Within ωB97M-V/SMD//B3LYP-D4, the reaction of SiF₃-SiF₃ with H2O in water breaking the Si-Si bond (Si cluster model) (associative pathway in pure water, 3 extra explicit H2O) (remark: this method missed its lab check) is found to have a ΔEel of INT3 relative to the separated reactants, bond broken and new group on the center of -49.3 kJ mol⁻¹, an electronic energy of the fourth transition state (hydrogen transfer) relative to the isolated reactants of -37.3 kJ mol⁻¹ and a ΔEel(separated reactants → product complex) of -179.5 kJ mol⁻¹.
Within r2SCAN+rVV10, HfO₂ in the antipolar Pbca structure, dual-substituted on the cation sublattice with 3.12% Ca and 3.12% Mo (zero external stress, random alloy modelled by one Hf₃₀CaMoO₆₄ SQS) (remark: not checked against measurements) is found to have a minimum pseudocubic lattice parameter of 4.995 angstrom, an intermediate pseudocubic lattice parameter of 5.054 angstrom and a long-axis lattice parameter of the pseudocubic cell of 5.221 angstrom.
a near-interface Ge dangling bond with two Si and one Ge back-bonds at SiO₂ on strain-relaxed Si₀.₇₅Ge₀.₂₅(001) (0.9 Å into the Si0.75Ge0.25 from interface 1, total charge 0, reaction: Ge-H → bare Ge + H in a nearby bond) was studied in RPBE (remark: one path at one site in one model; the same calculation in HSE06 missed its lab check), where its forward energy barrier equals 1.89 eV.
Within rev-vdW-DF2//r2SCAN+rVV10, SiH₂Cl₂ adsorbed on GaAs(110) with one OH on each top Ga and one H on each top As (molecularly adsorbed at 0.74 per nm²) (remark: not checked against measurements; the surface is metastable, as it has a lower form; at best metastable, as a reacted form is lower in r2SCAN+rVV10) is found to have an energy of adsorption, negative when adsorption is favorable of -0.58 eV.
Within HSE06 ΔSCF on r2SCAN geometries, a Zn atom (with a share of the trapped electrons; neighbours O at 1.90, 2.03 and 2.15 Å; nearest metal Ga at 2.41 Å; 1.73 Å from the defect) at an O vacancy (charge 0; the missing O was bonded to 2 In, 1 Ga and 1 Zn; nearest metals Zn at 1.7 Å, Ga at 2.0 Å, In at 2.4 Å, In at 2.6 Å and Ga at 3.2 Å) in non-crystalline In–Ga–Zn oxide with [In]:[Ga]:[Zn] = 4:1:1 (remark: not checked against measurements; a learned potential made the glass) is found to have a Zn 2p core-level binding energy shift relative to the Zn average in the defect-free film of 0.25 eV.
Within r2SCAN meta-GGA, an O atom (bonded to 4 Zn; 2.92 Å from the defect) at an O vacancy holding one H (charge -1; as H on metal; the missing O was bonded to 1 In and 3 Zn; nearest metals Zn at 1.9 Å, Zn at 2.0 Å, Zn at 2.1 Å, In at 2.6 Å and Zn at 3.1 Å) in amorphous In-Zn oxide (In:Zn = 1:5) (remark: not checked against measurements; a learned potential made the glass; metals trap two of the electrons, and in HSE06 such forms are almost never as stable as charge +1; without the cell's charged background, about 0.2 eV higher per unit of positive charge; with the core hole its sign may differ) is found to have an initial-state oxygen 1s core-electron binding energy minus its mean value in the film without defects of -0.17 eV and an initial-state chemical shift of the O 1s XPS binding energy from the same atom's defect-free value of -0.10 eV.
The band of the scissor of CH2 bonded to C and Ru (one mode per cell) at the reacting site after the step Pt(MeCp)Me3 → C9H15Pt* + H* (Pt(MeCp)Me3 dissociates at a C-H bond of the ring's methyl) on Ru(0001), with a quarter layer of O in hcp hollows (2×2) (A_cell = 1.0 nm²) was studied in rev-vdW-DF2 (remark: not checked against measurements; the product may have lower forms), where its IR intensity per cell with the field normal to the surface equals 8.1 km/mol.
Within r2SCAN meta-GGA, Ta diffusion via vacancies in orthorhombic ZrSi₂ [No. 63] (substitutional on the Zr site, bound to V_Zr, lattice parameters c < a < b, chemical-potential bounds set by elemental phases or spontaneous vacancies, no competing compounds) (remark: this method missed its lab check; diffusion in real samples may be far faster) is found to have a Q with thermal equilibrium vacancies (Zr-rich limit) of 8.13 eV and a Q with thermal equilibrium vacancies (Si-rich limit) of 6.54 eV.